Computed values

Task: estimate the PET-MAD-S 1.6 (machine-learned potential) result for LaRhP [I41md].
Answer: volume 20.7 Å³/atom

As measured, undoped Sb2S3 (orthorhombic, Pnma) has a band gap of 1.72 eV (298 K, direct).
Q: What does rVV10 give for a Si_Sb center (site 1 of 2) in antimony(III) sulfide [P21/c] (1 in 16)?
A: The computed widest gap near the Fermi level is 0.560 eV and the computed gap between filled and empty levels is 0.560 eV.

Task: estimate the DFT (PBEsol) result for a neutral Zn vacancy (site 2 of 4) in Mg3Zn8Ga [Cm] (36-atom cell).
Answer: density of states within about 0.4 eV of the Fermi level 0.298 states/eV per atom

Task: estimate the vdW-DF-cx result for magnesium sulphide(100) [P42/mnm] (10.2 Å film).
Answer: electron affinity 3.16 eV

Q: What does HSE06 hybrid DFT give for ScVP2O8 [C2/m]?
A: The computed gap between filled and empty levels is 3.392 eV and the largest spin moment on one atom is 1.638 μB.

Q: What does AM05 give for a (101) film of Hf3Zn2In (about 12 Å thick ({301} on the underlying tetragonal axes), with Ag for the outermost Zn)?
A: The work function is 3.62 eV.

Task: estimate the r2SCAN meta-GGA result for Pt5NiGe3(010) [Amm2] (5.8 Å film).
Answer: surface energy 1.31 J/m2

Q: What does HISS give for Mg3ZnO4 [Imm2]?
A: The computed band gap is 5.16 eV.

Q: What does HISS give for a neutral Va_Nb center (15-fold site) in Nb3AlC [Cmcm] (30-atom cell)?
A: The density of states within about 0.4 eV of the Fermi level is 0.368 states/eV per atom.

Q: What does N12 give for KGeTe3(001) [P-1] (6.5 Å film)?
A: The electron affinity is 3.06 eV.

Q: What does HISS give for V3WIr4 [Imm2]?
A: The computed band gap is 0.00 eV.

Q: What does SevenNet-l3i5 (machine-learned potential) give for an Au_Pt center (next to 2 Co and 10 Pt) in CoPt5 [P-62m] (1 in 30)?
A: The substitution energy is 0.51 eV.

Task: estimate the HSE06 hybrid DFT result for a neutral Va_Sb center in SrPtSb [P-6m2] (24-atom cell, from the pure elements) (remark: doubtful: it includes the strain energy of another functional's geometry).
Answer: formation energy 3.04 eV

Q: What does r²SCAN+rVV10 give for a sheet of WO2Cl2 [Cc] (1 layer)?
A: The ionization energy is 8.39 eV.

Task: estimate the LAK result for SrAg2S2 [P-3m1].
Answer: computed smallest direct gap 1.638 eV

Task: estimate the HSE06 hybrid DFT result for LaVNiP2(100) [I-4m2] (7.6 Å film).
Answer: ionization energy 4.02 eV

Task: estimate the v2-sregTM result for a (001)-cut slab of YSc2Te4 (about 13 Å thick (on the ordered crystal's own axes)).
Answer: density of states within about 0.2 eV of the Fermi level 0.556 states/eV per atom

Task: estimate the r2SCAN meta-GGA result for a neutral Va_Pd center (site 2 of 5) in HfPd14Ag [P4/mmm] (32-atom cell).
Answer: mean outward shift of the defect site's first shell of neighbours -0.025 Å and largest shift of a host atom 0.042 Å

Task: estimate the PET-MAD-S 1.6 (machine-learned potential) result for PdSnS [Pca21].
Answer: formation energy -0.55 eV/atom

Q: What does PET-OMat-S (machine-learned potential) give for a neutral Y_i center in YMn2Ga2C [P4/mmm] (24-atom cell, from the pure elements)?
A: The formation energy is 7.29 eV.

Task: estimate the DFT-LDA result for Li2Ti2Pt2AlGa [P4mm].
Answer: density of states within about 0.4 eV of the Fermi level 0.487 states/eV per atom

Task: estimate the r2SCAN meta-GGA result for the (010) surface of CuCdAlTe3 [Cm] (6.5 Å film).
Answer: electron affinity 4.12 eV

Task: estimate the r²SCAN+D3(BJ) result for Ba4AsP(101) [P4/mmm] (8.8 Å film).
Answer: surface energy 0.45 J/m2

Q: What does r2SCAN meta-GGA give for the (11-20) surface of ZrCuSn [P-6m2] (8.8 Å film)?
A: The density of states within about 0.2 eV of the Fermi level is 0.541 states/eV per atom.

Task: estimate the DFT (PBEsol) result for Ga substituting for Al in PdAl [P213] (1 in 16).
Answer: substitution energy 0.47 eV

Task: estimate the WC result for a Rh_Co center in HfCo2B2 [I4/mmm] (25% Rh).
Answer: density of states within about 0.4 eV of the Fermi level 0.442 states/eV per atom

Task: estimate the DFT-LDA result for CoCuPt2NiAl5 [Amm2].
Answer: density of states within about 0.4 eV of the Fermi level 0.420 states/eV per atom and largest spin moment on one atom 0.094 μB

Q: What does SevenNet-l3i5 (machine-learned potential) give for Cs2ZnCl5 [P4/mmm]?
A: The shear modulus (Hill average) is 3.93 GPa, the Young's modulus (Hill average) is 10.37 GPa, the elastic constant C11 is 14.93 GPa, the elastic constant C12 is 3.18 GPa, the elastic constant C13 is 8.84 GPa and the elastic constant C33 is 18.98 GPa.

Task: estimate the HISS result for Rb2PdF3Br(110) [Amm2] (5.4 Å film) (remark: doubtful: it includes the strain energy of another functional's geometry).
Answer: surface energy 0.23 J/m2

Task: estimate the optB88-vdW result for a P_C center (site 1 of 6) in TiHf4NbC6 [P3m1] (1 in 24) (remark: doubtful).
Answer: density of states within about 0.4 eV of the Fermi level 0.210 states/eV per atom

Task: estimate the SOGGA result for a Zr_Ag center in silver aluminum disulfide [P3m1] (1 in 9) (remark: doubtful: the moment doesn't fit the electron count, so bands are partly filled on this k-mesh).
Answer: net spin moment of the cell 2.564 μB and largest spin moment on one atom 0.857 μB

Task: estimate the r2SCAN meta-GGA result for a Pb_Al center in Ba2Al [I4/mmm] (1 in 9).
Answer: substitution energy -1.25 eV